## Ga$_5$Al$_2$SbAs$_6$ (space group #160)
DFT-r2SCAN results
formation energy: -0.5 eV/atom

## CuAlSeS (space group #8)
DFT (LDA) results
V/N: 19 Å³/atom

## Sn3Ge3S2Se2Te2 (space group Cm)
DFT-PBEsol results
mass density: 5.814 g/cm3
mean nearest-neighbour (NN) spacing: 2.704 Å
a-axis lattice constant: 21.21 Å
lattice parameter b: 4.104 Å
c lattice constant: 7.320 Å
conventional unit cell angle β: 109.5 deg

## BaAg$_2$Si$_2$ (space group #139)
DFT-PBEsol results
mass density: 6.517 g/cm3
mean nearest-neighbour (NN) spacing: 2.689 Å
a-axis lattice constant: 4.499 Å
c lattice constant: 10.31 Å
mean bond length between the Si site and its 5 nearest neighbours: 2.590 Å